First-principles data

formula; symmetry; method; remark; highest Γ-point phonon frequency [1/cm]
BaCa2ZnF8 (barium calcium zinc fluoride); P-1; r2SCAN; "has imaginary modes; without LO-TO splitting"; 485